Simulation summary

| Compound | Case | Theory | Remark | Result |
|---|---|---|---|---|
| Si(100)-(2×1), with one H on each dimer atom | etch step (*O)(*Si)(*SiH)SiF + HF(g) + H2O(g) → (*Si)(*SiH)SiF2···*OH + H2O(g) (HF adding across the Si-O back bond, with H2O as the proton's relay; O inserted in one of its back bonds), 1.18 nm² cell | r2SCAN+rVV10 | its k-points omit Γ, so the gap may be too wide | energy of the highest occupied state of the initial slab, referenced to vacuum -5.55 eV; pre-reaction lowest unoccupied energy level of the slab with respect to vacuum -3.70 eV; vacuum-referenced energy of the slab's highest occupied state after reaction and desorption of any volatile product -5.56 eV |
| clean (110) surface of tungsten | surface W atom (bonded to H and 10 W; level with the adsorbate-free surface's top heavy atom; one of 2 alike) beside reacted Hf(NMe2)4 (split into C8H23HfN4 (on W) and H (on W)), at a coverage of 0.88/nm² | r2SCAN+rVV10 | other products may be lower | d_W-H 1.90 Å; minimum W–W bond length 2.68 Å; upper end of the W–W bond-length range 3.16 Å |